Task: estimate the r²SCAN result for Bi2CrMoO6 (space group R3).
Answer: mean atomic volume 12.6 Å³/atom

Q: What does r²SCAN+DMFT at 600 K with a fixed double counting, paramagnetic give for rhombohedral Nb3V2Mn7 (space group R3m)?
A: The DMFT spectral gap in the paramagnetic state is 0.0 eV, the largest equal-time local moment along one axis in DMFT is 3.45 Bohr magnetons and the DMFT long-time local moment along one axis in the paramagnetic state, maximum over sites is 3.18 Bohr magnetons.

Task: estimate the r²SCAN result for LiCuMn3Se4 (space group P3m1).
Answer: mean atomic volume 21.7 Å³/atom

Q: What does r²SCAN give for tetragonal TiMn2Rh (space group P4/mmm)?
A: The formation energy from the elements is -0.38 eV atom⁻¹.